DFT results

Task: estimate the PBE0-D3(BJ)/SMD//B3LYP-D4 result for the reaction of the F⁻ anion with Ge(GeH₃)(SiH₃)(OH)–SiH₃ (model compound for SiGe) that cleaves the Ge–Si linkage in water (3 further explicit waters, etchant at 1 mol/L, direct path with no adduct) (remark: this method missed its lab check; no saddle was found, so a constrained structure stands in for it).
Answer: Gibbs energy at 25 °C of transition state 1 (Ge–F formation with Ge–Si scission) with respect to the infinitely separated reactants 145.9 kJ/mol

Q: What does DD-r2SCAN + one-dimensional multiphonon theory with HSE06 coupling give for Sn on Ga's site next to a vacancy of Ga in wurtzite GaN (space group P63mc) (net spin 1 μB at charge -1 and 0 μB at charge -2) (remark: from an extrapolated curve; other routes probably dominate; such values missed their lab check badly, and real capture can be far faster)?
A: The direct multiphonon hole capture cross-section at 300 K, charge state -2 is 5.1e-22 cm².

Q: What does r2SCAN+rVV10 give for the reaction Mo(CO)6 → Mo(CO)6* (between the inhibitors) at a full inhibitor layer of C6H6 (bound by C6H6 → C6H5* + ½ H2; 2.6 per nm²) on bare molybdenum(110) (1.54 nm² cell) (remark: not checked against measurements; the inhibitors move aside, over an unknown barrier)?
A: The final-state energy with products adsorbed, relative to reactants at infinite separation is -2.63 eV.

Task: estimate the scalar-relativistic PBE0 result for an isolated system of one neutral antimony atom and one neutral barium atom (lowest electronic state found, relative to the separate atoms) (remark: not checked against measurements).
Answer: interatomic potential energy U(r) at r = 0.35 Å 10135.6 eV, interatomic potential energy U(r) at r = 0.4 Å 7083.6 eV, interatomic potential energy U(r) at r = 0.45 Å 5077.0 eV, interatomic potential energy U(r) at r = 0.5 Å 3733.4 eV, interatomic potential energy U(r) at r = 0.6 Å 2065.3 eV and interatomic potential energy U(r) at r = 0.7 Å 1236.0 eV

Task: estimate the HSE06 on r2SCAN geometries result for an O atom (bonded to 2 In and 2 Zn at 2.01 to 2.16 Å) in low-density a-InGaZnO₄ model with ρ = 5.53 g·cm⁻³ (defect-free, quenched sample 1) (remark: such values missed their lab check; a learned potential made the glass).
Answer: ¹⁷O C_Q -3.79 MHz

Q: What does RPBE//r2SCAN+rVV10 give for the etch reaction NiCl2(s) + 2 CO(g) → NiCl2(CO)2(g) of NiCl₂(s) (space group R-3m) (remark: only r2SCAN+rVV10 has a lab check's verdict)?
A: The ΔE_overall per atom removed is -0.77 eV.

Task: estimate the DD-PBE0 on HSE06 geometries result for a B_Si-V_Si pair in diamond cubic silicon (charge -1, spin 1, about C3v symmetry, nucleus: Si with 4 Si at 2.36 to 2.37 Å, 3.97 Å from the atom with the most spin, mean of 3 alike) (remark: the isotropic part lacks core polarization).
Answer: Fermi-contact hyperfine coupling a for silicon-29 -10.3 MHz and axial component b of the ²⁹Si hyperfine tensor (A∥ = a + 2b) -1.66 MHz

Task: estimate the DFT-PBEsol result for diffusion of the pair of substitutional S and a vacancy on Ni sites along the Σ5 (310)[001] symmetric tilt grain boundary in CsCl-type NiAl (remark: not checked against measurements).
Answer: energy change on moving the defect from bulk NiAl to the boundary (negative if energetically favourable) -2.15 eV

Task: estimate the DFT-r2SCAN result for an In atom (neighbours O at 2.03, 2.03, 2.15 and 2.24 Å; nearest metal Zn at 3.01 Å; 2.07 Å from the defect) at an O vacancy (charge +1; the missing O was bonded to 1 In, 1 Ga and 1 Zn; nearest metals Ga at 1.7 Å, Zn at 2.0 Å, In at 2.1 Å, In at 3.3 Å and Zn at 3.4 Å) in amorphous mixed oxide of indium, gallium and zinc in the atomic proportions 2:1:2 (remark: a learned potential made the glass; the structure isn't a minimum in HSE06; this form is never the stable one in HSE06).
Answer: atomic s spin population ρ_s in the PAW sphere 0.006 electrons, p-projected spin density integrated over the atomic PAW sphere 0.018 electrons and l = 2 spin population in the atom's PAW augmentation sphere 0.011 electrons

Q: What does HSE06 on r2SCAN geometries give for an H atom (neighbours Ga at 2.06 Å (which has 4 O); nearest O at 2.21 and 2.46 Å; H at 2.20 Å) with the most spin in its sphere at an O vacancy holding two H (charge +1; as two H on metals; the missing O was bonded to 1 In and 3 Ga; nearest metals Ga at 2.1 Å, Ga at 2.3 Å, In at 2.3 Å, Ga at 2.9 Å and In at 3.6 Å) in In-Ga-O in the amorphous phase (In:Ga at. ratio 1:5) (remark: a learned potential made the glass; the structure isn't a minimum in HSE06; this form is never the stable one in HSE06)?
A: The isotropic ¹H HFCC is 1209 MHz, the smallest-magnitude principal value of the ¹H hyperfine tensor is 1202 MHz, the principal ¹H hyperfine coupling constant of intermediate magnitude is 1208 MHz and the ¹H hyperfine coupling tensor principal component (largest in magnitude) is 1218 MHz.

Q: What does ωB97M-V/C-PCM//B3LYP-D4 give for the aqueous cleavage of the Si-O bond of Si(OH)3-OSi(OH)3 (a cluster model of SiO2) by acid hydrolysis with H3O⁺ (2 further explicit waters, etchant at 1 mol/L, associative path) (remark: this method missed its lab check; in ωB97M-V/SMD it lies below a neighboring minimum, so is no barrier from that side; probably too high, as the hydronium must stay beside the bond)?
A: The free energy of TS1 (Si–O formation with H transfer) relative to the isolated reactants at 25 °C is 71.7 kJ/mol.

Q: What does rev-vdW-DF2 give for P_Cu in Cu(110) (site depth 2.5 Å) (remark: this method missed its lab check on pure metals)?
A: The ΔE_sub (P from PH₃(g) − 3/2 H₂(g), Cu to Cu(s)) is -0.10 eV and the segregation energy ΔE_seg referenced to a like site 3.7 Å beneath the surface (negative values favour this site) is 0.02 eV.

Q: What does RPBE on r2SCAN geometries give for Si on Al's site at the top of the slip by [001] on (110) in RuAl (space group Pm-3m) (remark: not checked against measurements; the straight path's top, though a path that relaxes sideways is lower)?
A: The E_seg at the site nearest the fault plane, negative for binding is -0.238 eV.

Task: estimate the r2SCAN+rVV10 result for the etch step (*N)2SiF2 + MeOH(g) → (*N)SiF2(OCH3) + *NH (MeOH breaking the Si-N back bond; once the site has reacted with 1 HF; the site also has a dative bond to *NH2) on β-Si₃N₄(0001) with 6.0 × 10¹⁴ NH₂/cm² and 6.0 × 10¹⁴ NH/cm² (1.50 nm² cell).
Answer: Si-O distance at the transition state (a bond that the reaction forms) 1.75 Å, N-H distance at the transition state (a bond that the reaction forms) 1.70 Å, oxygen–hydrogen separation in the transition state for the bond that breaks 1.06 Å, silicon–nitrogen separation in the transition state for the bond that breaks 3.00 Å and TS imaginary frequency (lower bound) 444 cm-1

Task: estimate the optB88-vdW//rev-vdW-DF2 result for (CH₃)₃CNH* → CH₃C(CH₃)NH* + CH₃* on N/Ti-terminated TiN(100) (remark: the same calculation in rev-vdW-DF2 missed its lab check).
Answer: reaction barrier measured from the adsorbed reactant 1.53 eV

Task: estimate the r2SCAN-D4//ωB97X-D3(BJ) result for the gas-phase dissociation TiCp(OH)3 → TiCp(OH)2 + OH (remark: not checked against measurements).
Answer: bond dissociation energy D_0 4.17 eV

Task: estimate the B2GP-PLYP-D3(BJ)//ωB97X-D3(BJ) result for the gas-phase dissociative electron attachment e⁻ + Ru(CO)(PMe3) → Ru(CO)⁻ + PMe3 (remark: not checked against measurements; a ground state's spin is unsure; spin-contaminated).
Answer: 0 K thermochemical threshold energy 1.19 eV

Task: estimate the r2SCAN+rVV10 result for a vacuum-separated HfO₂ (110) slab containing 7 cation layers and constructed from the monoclinic structure (space group P21/c) (bare) (remark: not checked against measurements).
Answer: effective coordination number in cation layer 7, counted from the surface with the higher vacuum level 5.3

Task: estimate the rev-vdW-DF2 result for CH₂CCH₂ surface species on an WSi₂(112) slab (tetragonal, Si-terminated) (remark: this method missed its lab check).
Answer: E_ad (negative = bound) -2.00 eV and formation energy (reference species: CH₄(g), H₂(g)) 2.70 eV

Task: estimate the r2SCAN+rVV10 result for Sc-doped monoclinic ZrO₂ (P21/c) with Sc on 6.25% of cation sites and charge-compensating vacancies on 1.56% of O sites (stress-free, one quasi-random Zr30Sc2O63 cell) (remark: not checked against measurements).
Answer: energy above the polar orthorhombic phase (Pca2_1) -35.2 meV per formula unit

Task: estimate the B3LYP-D4/C-PCM result for the aqueous oxidation of the Si-Si bond of Si(GeH3)2(OH)-SiH3 (a cluster model of SiGe) by peracetic acid (3 further explicit waters, etchant at 1 mol/L, multistep oxidation) (remark: this method missed its lab check).
Answer: Gibbs free energy at 25 °C of the upper point relative to the lower point (points taken from the ωB97M-V barrier) 84.3 kJ/mol

Task: estimate the scalar-relativistic r2SCAN result for an isolated system of one neutral nickel atom and one neutral germanium atom (lowest electronic state found, positive if the Ge end is positive).
Answer: dipole moment function μ(R) at R = 0.25 Å -1.13 D, dipole moment function μ(R) at R = 0.3 Å 0.52 D, dipole moment function μ(R) at R = 0.35 Å 0.29 D, dipole moment function μ(R) at R = 0.4 Å 0.25 D, dipole moment function μ(R) at R = 0.45 Å 1.23 D and dipole moment function μ(R) at R = 0.5 Å 2.30 D

Task: estimate the r2SCAN on r2SCAN+rVV10 geometries result for intact adsorbed Hf(OEt)4 on (101) face of alpha-cristobalite SiO₂ carrying 4.9 hydroxyls per square nanometre as single silanols (coverage 0.61 per nm²) (remark: at best metastable, as a reacted form is lower).
Answer: change in the vacuum energy level from the adsorbate-free to the adsorbate-covered surface -0.27 eV

Q: What does HSE06 (relaxed in HSE06) give for an O vacancy in amorphous In-Ga oxide (In:Ga = 2:1) (mean over sites) (remark: a learned potential made the glass; probably too shallow; leaves out levels buried in the valence band, so may be too shallow; some of its traps are shallow in r2SCAN, and may ionise in a larger cell)?
A: The filled Kohn-Sham defect level relative to the conduction band minimum, charge 0 is -1.14 eV.

Q: What does transition-state theory on optB88-vdW//r2SCAN+rVV10 (no better than guessing on published processes) give for the initial uptake of GaCl3 with no inhibitor on bare Mo(110) vs. a-Al₂O₃ (7.2 OH/nm²) (precursor at 10 Pa) (remark: r2SCAN+rVV10 missed its lab check on sticking probabilities; first steps on ideal surfaces, not a film's selectivity; one patch of a glass that a learned potential made; the slab has a lower form; this approach missed its lab check on selectivity; uptake on Al2O3 may be too high; uptake on Mo(110) may be too high)?
A: The log10(R_Mo(110)/R_Al₂O₃) for uptake at 150 °C is 0.0, the log10(R_Mo(110)/R_Al₂O₃) for uptake at 250 °C is 0.0 and the log10(R_Mo(110)/R_Al₂O₃) for uptake at 350 °C is 0.4.

Q: What does PBE0-D3(BJ)/SMD//B3LYP-D4 give for the aqueous cleavage of the Si-N bond of Si(NHSiH3)2F-NHSiH3 (a cluster model of silicon nitride) by NH2O⁻ (3 further explicit waters, etchant at 1 mol/L, associative path) (remark: this method missed its lab check; in ωB97M-V/SMD it lies below a neighboring minimum, so is no barrier from that side)?
A: The Gibbs free energy of the second transition state (H transfer) relative to the separated reactants at 25 °C is 26.3 kJ/mol.

Q: What does ωB97M-V/SMD//B3LYP-D4 with 12 explicit outer waters plus a DLPNO-CCSD(T) correction found without them give for [SnCl₃(H₂O)₃]+ + Cl- = [SnCl₄(H₂O)₂] + H₂O (aqueous) (remark: the same calculation in ωB97M-V/SMD missed its lab check; the method's mean absolute error on like measurements is 2.3 log units)?
A: The log stability constant (log₁₀ K) at 25 °C is 0.7.

Task: estimate the DFT-r2SCAN result for heavily doped GaAs (F-43m) with 3.7% substitution of As by Ge ([Ge] = 8.1×10²⁰ cm⁻³) (periodic array of neutral dopants, at the undoped r2SCAN lattice, site symmetry -43m) (remark: not checked against measurements).
Answer: mean NN distance d_NN of Ge 2.413 Å, Ge displacement from the substitutional site 0.00 Å and average nearest-neighbor distance of the replaced atom in the undoped crystal 2.454 Å

Q: What does rev-vdW-DF2//r2SCAN+rVV10 give for the reaction [S]* + MoCp2H2 → H* + [S]MoH(C5H5)2* (MoCp2H2 = bis(cyclopentadienyl)dihydridomolybdenum) at a full inhibitor layer of butanethiol (bound by BuSH → C4H9* + S* + ½ H2; 2.7 per nm²) on bare tungsten(110) (1.48 nm² cell) (remark: not checked against measurements; a spectator ligand has slipped on or left its metal)?
A: The TS energy relative to separated reactants is 2.21 eV and the reaction barrier from the adsorbed state is 2.85 eV.

Q: What does CCSD(T)//PBE0-D3(BJ) give for the gas-phase reaction LaI3 + H2O → LaI2(OH) + HI (remark: not checked against measurements; the saddle lies below the separated products; the reactants first form a complex; the barrier from the reactants' complex may be much higher)?
A: The one-step enthalpic barrier at 298 K, measured from the isolated reactants is -9.3 kJ/mol.

Task: estimate the DFT-r2SCAN result for polar orthorhombic (Pca21) Hf0.5Zr0.5O2 with Mg on 3.12% of the cation sites and compensating vacancies on 1.56% of the O sites (clamped to the polar phase's (111) plane at -1% biaxial strain, in its own lowest orientation, one quasi-random Zr16Hf15MgO63 cell) (remark: not checked against measurements).
Answer: shortest pseudocubic lattice parameter 5.040 Å, intermediate pseudocubic lattice parameter 5.071 Å and maximum pseudocubic lattice parameter 5.235 Å

Q: What does rev-vdW-DF2 give for pseudomorphic Co on Ag(100) (remark: the same calculation in r2SCAN+rVV10 missed its lab check on wetting)?
A: The formation energy per atom of monolayer 1 relative to the unstrained bulk metal (negative = wetting) is 1.65 eV, the per-atom energy of added monolayer 2 with the unstrained bulk metal as zero is -0.32 eV, the per-atom energy of added monolayer 3 with the unstrained bulk metal as zero is 0.29 eV, the first-monolayer wetting energy per unit area relative to the bulk metal (negative = wetting) is 3.13 J/m², the −E_ads per atom for the first monolayer, relative to free atoms (positive = bound) is 3.52 eV and the energy of the substrate-capped first monolayer relative to the uncapped overlayer, per film atom is -0.56 eV.